formula	space group	case	functional	remark	result
GaPbIO6	P312	-	r2SCAN	-	lattice parameter a 5.157 Å; c 5.430 Å; ρ 6.636 g cm⁻³; mean distance to the closest neighbouring atom 1.973 Å
AuAg	Pm-3m	-	WC	doubtful	⟨vF⟩ 11.33 10⁵ m/s
Sr3ZnBi2O9	P-3m1	-	PBEsol	without LO-TO splitting	highest phonon wavenumber at q = 0 (without LO–TO splitting) 678 1/cm
zircon scandium vanadate	-	-	PBEsol	-	median of the optical transition energies 6.330 eV
FeSi2	Fm-3m	-	vdW-DF-cx	-	N(E) within ~0.2 eV of EF 0.876 states/eV per atom; ⟨vF⟩ 4.076 10⁵ m/s
C9H14I6N2O4	P21	-	HSE06+D3(BJ)	doubtful: it includes the strain energy of another functional's geometry	ΔHf -0.34 eV/atom
HfZrMoTiO8	P222	-	r2SCAN	-	volume 10.6 Å^3/atom
Y2NiPdGe	Imm2	-	PET-OMat-S (machine-learned potential)	-	volume 19.7 Å^3/atom
Bi2AsSeCl	I-4m2	at 2 GPa	TPSS	-	volume 26.8 Å^3/atom
CaV2O6	C2/m	-	PBEsol	doubtful	electron effective mass m* 4.81 m₀
BaCaMnO4	I4mm	on the lattice of BaSrMnO4	HISS	-	max. atomic spin moment ms 2.776 μ_B
RbKNaSb	P-6m2	-	PBEsol	-	frequency of the lowest Γ-point optical mode (negative values denote imaginary frequencies) 37.83 1/cm
L12 PuAl3	-	-	r2SCAN	-	N(E) within ~0.4 eV of EF 0.910 states/eV per atom; max. atomic spin moment ms 5.198 μ_B
ordered Cu3VS2Te0.5Se1.5	Cm	-	mBEEF	-	theoretical minimum direct band gap 1.076 eV
MnCu4Al5	P4/mmm	-	PBEsol+DMFT	-	largest long-lived d-shell local moment in the paramagnetic state 1.068 μ_B; max. d-shell μ_inst 2.085 μ_B; quasi-particle mass in units of the bare band mass 1.997
SrLa2SnO6	R3	-1% biaxial strain parallel to (0001)	PBEsol	doubtful	hole effective mass (harmonic mean over directions) 1.786 m₀